First-principles data

Q: What does HSE06+D3(BJ)//r²SCAN+rVV10 give for a single Ti adatom on clean Si(100)-p(2×2) with buckled dimers (before reaction with the surface) (remark: the same calculation in r2SCAN+rVV10 missed its lab check; the program warned about an electronic state)?
A: The −E_ads, relative to the free atom (positive for stable adsorption) is 4.53 eV.

Task: estimate the r²SCAN+rVV10 result for an isolated Al adatom on the clean, Ti-terminated TiN(111) surface (before reaction with the surface) (remark: this method missed its lab check; the slab's magnetism may be an artefact).
Answer: −E_ads, relative to the free atom (positive for stable adsorption) 3.81 eV